compound & space group & case & method & computed band gap [eV] \\
\hline
monoclinic ordered In0.625Ga0.375Te0.25Se0.5S0.25 & Pm, no. 6 & - & GW (G0W0 from r²SCAN) & 1.63 \\
Al2B2PSb3 & P1 & - & DFT-HSE06 & 0.59 \\
rhombohedral ordered Hf0.25Zr0.75S2 & R-3m, no. 166 & atomically thin sheet, layer count 3 & HSE06+D3 & 1.83 \\
orthorhombic CrW & Imma, no. 74 & - & OFR2 & 0.00 \\
monoclinic ordered Ba2Si0.5Ge0.5Te4 & Pm, no. 6 & - & DFT-r2SCAN & 1.00 \\
orthorhombic CsI3Yb(001) surface & Pnma, no. 62 & 4.2 Å thick layer & DFT-r2SCAN & 0.91 \\
MgPtPd4 & Cmmm & (010) surface, 5.8 Å film & HISS & 0.00 \\
PdNiSn4 & P21/c & (001) surface, 10.2 Å film & DFT-PBEsol & 0.00 \\